Compound	Symmetry	System	Theory	Remark	Result
(101) face of α-cristobalite (SiO2) bearing 4.9 single silanols (≡Si–OH) per square nanometre	-	reaction O-SnCl3* + NH3 → O-SnCl2(NH2)* + HCl (co-reactant's ligand exchange; following O-H* + SnCl4 → O-SnCl3* + HCl; the grafted Sn is bonded to one O of the surface), cell area 1.63 nm²	r2SCAN+rVV10	-	pre-reaction HOMO level of the slab relative to E_vac -8.24 eV; E_LUMO − E_vac of the slab before reaction -3.89 eV; surface-normal dipole of the simulation cell at the TS minus that of the surface before reaction (positive outwards) 0.29 e Å
elementary step Al(CH3CH(CH2)CH3)3* + RuF5* → Al(CH3CH(CH2)CH3)3F* + RuF4* on RuAl(110) with mixed Al/Ru termination	-	-	harmonic transition-state theory on RPBE//rev-vdW-DF2	close to its periodic image, so may depend on the cell's size; further bonds break past the saddle	base-10 logarithm of the per-site forward rate constant in s⁻¹ at 200 °C and unit coverages 4.1; base-10 logarithm of the per-site forward rate constant in s⁻¹ at 300 °C and unit coverages 5.5; base-10 logarithm of the per-site forward rate constant in s⁻¹ at 400 °C and unit coverages 6.4; log10 of the backward rate constant in site⁻¹ s⁻¹ at 300 °C and unit coverages -2.2
pristine GaP(110)	-	reaction Zn(C2H5)2(g) → ZnC2H5* + C2H5* (dissociative adsorption; ZnC2H5 goes to the P atom and C2H5 to the Ga atom) at two bonded surface atoms (bare Ga and bare P), cell area 1.25 nm²	HSE06-D3(BJ)//r2SCAN+rVV10	its k-points omit Γ, so the gap may be too wide	calculated HOMO–LUMO gap of the thin slab before reaction (including surface states) 2.34 eV; pre-reaction HOMO level of the slab relative to E_vac -6.03 eV; E_LUMO − E_vac of the slab before reaction -3.69 eV; calculated thin-slab band gap including surface states with the products adsorbed 2.38 eV
HfF4(100) with one added HfF4 unit	-	ligand transfer F* + Hacac → acac* + HF, which hands acac to the added Hf atom (originally bonded to 6 F), 1.52 nm² supercell	RPBE//r2SCAN+rVV10	not checked against measurements	adsorption energy of the reactant in the initial state, negative when bound -0.06 eV; energy of the separated products relative to the separated reactants -0.13 eV; energy of reaction from the isolated reactants to the adsorbed products, without desorption -0.21 eV; desorption energy (E_des) of the gas-phase product 0.08 eV; net reaction energy including product desorption, relative to the separated reactants, for the lowest-energy surface form found -0.51 eV
amorphous In-Ga-Zn oxide (In:Ga:Zn = 1:2:1)	-	Zn atom (with a share of the trapped electrons; neighbours O at 1.94, 2.01 and 2.02 Å; nearest metal Ga at 2.44 Å; 1.58 Å from the defect) at an O vacancy holding one H (charge -1; as H on metal; the missing O was bonded to 2 In and 1 Ga; nearest metals Zn at 1.6 Å, Ga at 1.7 Å, In at 2.3 Å, In at 2.5 Å and In at 3.7 Å)	LAK ΔSCF on r2SCAN geometries	not checked against measurements; a learned potential made the glass; metals trap two of the electrons, and in HSE06 such forms are almost never as stable as charge +1; without the cell's charged background, about 0.2 eV higher per unit of positive charge	Zn 2p core-level binding energy shift relative to the Zn average in the defect-free film -0.38 eV
clean GaN(000-1)-2×2 with Ga adatoms	-	reaction NH2N(CH3)2(g) → NH2* + N(CH3)2* (dissociative adsorption; NH2 goes to the N rest atom and N(CH3)2 to the Ga adatom) at an adatom and the nearest rest atom (bare Ga and bare N), 1.05 nm² cell	r2SCAN+rVV10	-	d(N–N) at the TS (bond formed) 2.17 angstrom; transition-state interatomic distance of the N–Ga bond made in the reaction 1.93 angstrom; transition-state interatomic distance of the N–N bond broken in the reaction 2.13 angstrom; lower-bound estimate of the transition structure's imaginary frequency 472 1/cm
Si2H6* → SiH3SiH2* + H* over Si-terminated Mo3Si(110) in the presence of 3.7 N(CH3)2 per nm²	-	supercell area of 1.35 nm²	optB88-vdW//rev-vdW-DF2	the same calculation in rev-vdW-DF2 missed its lab check on clean surfaces' barriers; the saddle has no imaginary mode on a rigid slab; the layer rearranges into a higher form than its reference, and a lower one may exist; the search may have missed a lower arrangement of the layer	transition-state level on the energy profile, with the gas-phase reactant as zero -1.12 eV; TS energy shift, covered minus clean surface, gas-referenced 0.13 eV
an α-In2Se3-type monolayer of Ga2S2Se (S-Ga-Se-Ga-S from the bottom)	-	in a form with sixfold metals and the middle anion off-centre, on its own relaxed lattice	DFT-PBEsol	not checked against measurements	total energy referenced to the polar state 51.33 meV per 5-atom cell
m-zirconium(IV) oxide	-	Si–Si complex (Si_Zr–Si_Zr), charge +1, spin 1/2, about C1 symmetry, nucleus: Zr with 7 O at 2.05 to 2.26 Å, 2.21 Å from the atom with the most spin	DD-PBE0 on HSE06 geometries	-	⁹¹Zr nuclear quadrupole coupling constant (NQCC) -42.7 MHz; local spin population from Voronoi analysis -0.012 electrons
an O vacancy with added H near the interface of amorphous ZrO2 on amorphous Al2O3	-	5.4 Å into the amorphous ZrO2 from interface 1	HISS	one site in one model; not checked against measurements	energy required to remove the H atom to a free neutral atom at fixed defect charge +1 3.43 eV
aluminium nitride	-	Zr–Zr complex (Zr_Al–Zr_Al), charge -1, spin 1/2, about Cs symmetry, nucleus: N with 3 Al at 1.83 to 1.87 Å and 1 Zr at 2.12 Å, 2.12 Å from the atom with the most spin, mean of 2 alike	DD-PBE0 on HSE06 geometries	-	¹⁴N isotropic hyperfine coupling constant 0.73 MHz; ¹⁴N anisotropic hyperfine constant b (A∥ = a + 2b) 1.22 MHz; quadrupolar coupling constant CQ for nitrogen-14 -0.91 MHz; local spin population from Voronoi analysis 0.037 electrons
monoclinic HfO2	P21/c	Lu on Hf's site next to Sn on Hf's site, charge -1	DFT-r2SCAN	such values missed their lab check	O 1s binding energy shift from the defect-free crystal in the initial-state approximation, for one atom 3.1 Å from the defect centre (lower value of 2 site types at this distance) -0.63 eV; O 1s BE shift vs. defect-free bulk in the initial-state approximation (single atom 3.1 Å from the defect centre, higher-valued of 2 environments at this distance) -0.47 eV; initial-state chemical shift of the oxygen 1s binding energy for one atom 3.2 Å from the centre of the defect, referenced to the perfect lattice -0.07 eV; initial-state chemical shift of the oxygen 1s binding energy for one atom 3.6 Å from the centre of the defect, referenced to the perfect lattice 0.10 eV; initial-state chemical shift of the oxygen 1s binding energy for one atom 3.9 Å from the centre of the defect, referenced to the perfect lattice -0.40 eV; initial-state chemical shift of the oxygen 1s binding energy for one atom 4.0 Å from the centre of the defect, referenced to the perfect lattice 0.05 eV
free-standing (111) slab of polar orthorhombic (Pca21) HfO2 with 6 cation layers	-	polarization along c, 1×2 surface cell, positive and negative polar surfaces bearing 2 OH⁻ and 2 H⁺ respectively, Y-doped (2 on Hf sites, with 1 O vacancy, per 90 Å² cell), dopants in the surface cation layer on the positive side	PBEsol on r2SCAN+rVV10 geometries	not checked against measurements	solution energy with chemical potentials set by bixbyite-type Y2O3 and m-HfO2 -1.067 eV per Y
a-InGaZnO (In:Ga:Zn = 3:1:2)	-	Zn atom (bonded to 4 O; 3.31 Å from the defect) at an O vacancy with one H 4.4 Å away (charge -1; as H on metal; the missing O was bonded to 3 In; the metals nearest to the vacant site are In at 1.5 Å, In at 2.2 Å, Ga at 2.5 Å, In at 2.7 Å and In at 3.5 Å)	DFT-r2SCAN	not checked against measurements; a learned potential made the glass; it may ionize in a larger cell; metals trap two of the electrons, and in HSE06 such forms are almost never as stable as charge +1; includes a lasting rearrangement of the glass; without the cell's charged background, about 0.2 eV higher per unit of positive charge; with the core hole its sign may differ	Zn 1s binding energy shift in the initial-state approximation, relative to the Zn mean in the pristine film 0.21 eV; Zn 1s BE shift (initial state only, same atom, defective minus pristine) 0.00 eV
bare α-Al2O3(0001)	-	Cl atom (bonded to Nb; Cl-Nb 2.44 Å) of intact adsorbed NbCl5, coverage 0.73 per nm²	r2SCAN ΔSCF on r2SCAN+rVV10 geometries	its lab check passed, but had no case like this; at best metastable, as a reacted form is lower; less sure, as electrons probably drifted into a level that the hole pulls down	Cl 2p3/2 core-level binding energy (CLBE, from the surface's pre-adsorption vacuum level, aligned to one measured peak) 202.81 eV
isolated Fe adatom on Re(0001)	-	-	RPBE	the same calculation in r2SCAN+rVV10 missed its lab check on metal adatoms	adatom binding energy relative to the free atom (negative = bound) -3.661 eV
HfB2	P6/mmm	Sc migration by the vacancy mechanism, on Hf's site, paired with a vacancy of Hf	optB86b-vdW on r2SCAN geometries	not checked against measurements; activation energies built on it missed their lab check	activation energy for migration within the (001) plane 6.35 eV; upper bound on the 3D migration barrier 8.89 eV; highest transition-state energy among the impurity hops, referenced to the ground-state impurity–vacancy complex 5.20 eV
bimolecular surface reaction of WBr5 and AlH2 adsorbates to WBr4 and AlH2Br adsorbates on the (110) face of tungsten	-	-	optB88-vdW//rev-vdW-DF2	the same calculation in rev-vdW-DF2 missed its lab check; the path may rise further; a much lower path may exist; only an estimate, as no saddle converged; further bonds break past the saddle	transition-state energy relative to the separately adsorbed reactants 3.50 eV
SiO2 on the Si3N4 substrate	-	N dangling bond (backed by two Si) with Se in place of the N (charge 0; 4.2 Å into the amorphous Si3N4 from the interface; nearest its centre are Se at 0.0 Å, Si at 2.1 Å and Si at 2.2 Å) in a stack	PBEsol on HSE06 geometries	atoms' shifts narrowly missed their lab check; one small model of the interface	defect-induced Si 2p core-level binding energy shift (initial-state approximation, single atom at 3.0 Å from the defect centre, lower-valued of 2 groups there) -0.04 eV; initial-state Si 2p core-level shift (CLS) in binding energy due to the defect for a single atom at 3.0 Å from its centre (higher in value of 2 inequivalent sites there) 0.09 eV; initial-state Si 2p binding energy shift due to the defect, for a single atom 3.1 Å from the defect centre 0.02 eV; initial-state N 1s binding energy shift due to the defect, for a single atom 3.1 Å from the defect centre 0.07 eV; defect-induced N 1s core-level binding energy shift (initial-state approximation, single atom at 3.2 Å from the defect centre, lower-valued of 2 groups there) -0.23 eV; initial-state N 1s core-level shift (CLS) in binding energy due to the defect for a single atom at 3.2 Å from its centre (higher in value of 2 inequivalent sites there) -0.08 eV
CH3O-precovered (7.9 nm⁻²), Si-terminated TaSi2(10-12) with adsorbed SiH3CH3	-	supercell area of 1.53 nm²	rev-vdW-DF2	the surface itself rearranges; the layer rearranges into a lower form than its reference; an adsorbed state may be short-lived; it may split as it lands; the layer has a lower arrangement that the search missed; the search may have missed a lower arrangement of the layer; may include a further rebuilding of the surface	adsorbate net charge from Bader charge analysis 0.00 e; adsorption-induced work function shift Δφ 0.09 eV; maximum harmonic vibrational wavenumber of the adsorbate 3027 1/cm
pentatitanium trisilicide	No. 193	one B atom captured by the Si monovacancy, boron with 9 Ti in its first coordination shell	DFT-r2SCAN	-	nearest B–Ti separation 2.39 angstrom; distance from B to the nearest ideal Si lattice site (vacant) 0.10 angstrom
reaction NiCpN* → Ni(Cp)* + N* on Al-terminated NiAl(100)	-	-	r2SCAN+rVV10//rev-vdW-DF2	this method puts whole depositions too far uphill	reaction energy E_rxn, non-interacting separate adsorbates -1.53 eV
interstitial O atom in the vicinity of the a-HfO2/a-In3GaZn2O8 interface	-	interface 1, depth 5.1 Å into a-HfO2, CN(Hf) = 2 and CN(O) = 1 for charge 0, CN(Hf) = 3 for charge -2	HISS	one site in one model; shallow levels aren't counted	thermodynamically stable charge state with EF at the valence band maximum of amorphous In3GaZn2O8 0.00 e; q(EF = E_CBM), a-In3GaZn2O8 -2 e
non-crystalline Ga-Zn oxide of metal composition Ga:Zn = 1:1	-	O atom (bonded to 1 Ga and 2 Zn; 3.66 Å from the defect) at an O vacancy holding one H (charge +1; as H on metal; the missing O was bonded to 1 Ga and 3 Zn; nearest metals Zn at 1.7 Å, Zn at 2.0 Å, Ga at 2.1 Å, Zn at 2.9 Å and Ga at 3.4 Å)	DFT-r2SCAN	such values missed their lab check; a learned potential made the glass	¹⁷O NMR quadrupolar coupling parameter C_Q 5.31 MHz; electric-field-gradient (EFG) asymmetry η 0.19
low-density a-InGaZnO4 model with ρ = 4.75 g·cm⁻³	-	In atom (neighbours O at 2.12, 2.13, 2.18 and 2.32 Å; nearest metal Ga at 2.97 Å; 1.69 Å from the defect) with the most spin in its sphere at an O vacancy with one H 3.1 Å away (charge 0; as H on metal; the missing O was bonded to 1 In, 1 Ga and 1 Zn; the metals nearest to the vacant site are In at 1.7 Å, Zn at 2.2 Å, Zn at 3.2 Å, In at 3.4 Å and Ga at 3.4 Å)	LAK on r2SCAN geometries	not checked against measurements; a learned potential made the glass; the isotropic part lacks core polarization; this form is never the stable one in HSE06	¹¹⁵In hyperfine tensor average (Axx + Ayy + Azz)/3 5640 MHz; principal ¹¹⁵In hyperfine coupling constant of least magnitude 5537 MHz; principal value of A(¹¹⁵In) with the second-largest magnitude 5543 MHz; ¹¹⁵In hyperfine coupling tensor principal component (largest in magnitude) 5839 MHz
hexagonal La2O3	P-3m1	Hf on La's site next to interstitial H, in its lowest form at each charge	DFT-r2SCAN	not checked against measurements	minimum eigenvalue of the elastic dipole tensor P(q = +2), electron chemical potential at the VBM (positive for a defect that expands the host) -5.1 eV; elastic dipole P_mid (intermediate eigenvalue, positive for outward expansion of the crystal), charge +2, EF = VBM -1.3 eV; P_max(q = +2, EF = E_VBM), largest eigenvalue of the elastic dipole tensor (positive = expansion) 5.7 eV
O diffusion along the Σ9 (114)[1-10] symmetric tilt grain boundary in bcc Nb	-	-	DFT-PBEsol	the same calculation in r2SCAN missed its lab check	energy penalty for substitutional occupancy by O relative to its most stable state there 0.37 eV; energy of O in the interstitial position above its ground-state configuration there 0.00 eV
gas-phase dissociative ionization e⁻ + Te(OH)(OtBu) → Te(OH) + OtBu⁺ (rearranged) + 2 e⁻	-	-	ωB97M-V//ωB97X-D3(BJ)	not checked against measurements	thermochemical reaction threshold ΔE(0 K) 8.24 eV
polar orthorhombic (Pca21) HfO2 with La on 3.12% of the cation sites and V on 3.12% of the cation sites	-	stress-free, Hf30LaVO64 SQS supercell, one configuration	DFT-r2SCAN	-	mean static dielectric constant at fixed strain 24.9; static dielectric constant along the long a axis at fixed strain 21.1; constant-strain static dielectric constant, b-axis component 27.8; low-frequency dielectric constant along [001], the polar axis, at constant strain 25.9
o-phase Hf0.5Zr0.5O2(100) on an amorphous SiO2 layer	-	O atom (bonded to 1 Si at 1.58 Å and 1 Hf at 2.07 Å with an angle of 97°; 4.7 Å from the defect's centre; 0.5 Å into the amorphous SiO2 from the interface) at an O vacancy (charge -2; 3.0 Å into the orthorhombic Hf0.5Zr0.5O2 from the interface) in a stack	r2SCAN ΔSCF on HSE06 geometries	atoms' shifts narrowly missed their lab check; one small model of the interface; the alloy is an ordered stand-in; includes this model's interface dipole	O 1s core-level binding-energy shift relative to the mean line inside the defect-free orthorhombic Hf0.5Zr0.5O2 -0.45 eV
transfer of one hydrogen atom from CH3OH* to the surface, leaving CH2OH*, on Rh(211) initially covered with 1.7 Cp rings/nm²	-	supercell area of 1.78 nm²	rev-vdW-DF2	the search may have missed a lower arrangement of the layer	length of the breaking C-H bond in the transition state 1.43 angstrom; TS imaginary mode frequency with a frozen slab (absolute value) 783 1/cm; net Bader charge on the adsorbate in the activated complex -0.04 e; ZPE difference between transition state and initial state -0.17 eV
bare Ta(110)	-	ordered monolayer of the carboxylic acid C8H8O2 (R-COOH → RCOO* + ½ H2, R = benzyl), 4.35 molecules per nm², 2 per cell	BEEF-vdW on rev-vdW-DF2 geometries	this kind of calculation missed its lab check; such changes were mostly too negative; a carboxylate has bent over, and binds through its carbon too	work function shift ΔΦ on coating -1.30 eV